Simulation summary

α-AlF3(01-12) with one added AlF3 unit, added Al atom (originally bonded to 5 F) carrying 2 NH2 (the surface has 2 F fewer), 1.92 nm² cell; r²SCAN+rVV10; Bader charge of the Al atom 2.59 e; total Bader charge of the ligands -1.55 e; outward displacement of the Al atom 0.08 Å; length of the Al atom's shortest bond to the surface 1.90 Å; number of the Al atom's remaining bonds to the surface 2